Simulation summary

rhombohedral NaBiSe$_{2}$ in R$\bar{3}$m, no. 166 by DFT-HSE06 -> theoretical electronic band gap 1.70 eV
orthorhombic calcium magnesium silicide (CaMgSi) in Pnma, no. 62, (001)-oriented surface by DFT-r2SCAN -> γ$_{surf}$ 0.93 J m⁻²